First-principles data

Compound & Symmetry & Theory & Remark & ΔH$_f$ [eV atom⁻¹] \\
\hline
CNbSiTa & Pmm2 & PBE & - & -0.21 \\
PbSi & P6$_3$/mmc & PBEsol & doubtful: it includes the strain energy of another functional's geometry & 0.53 \\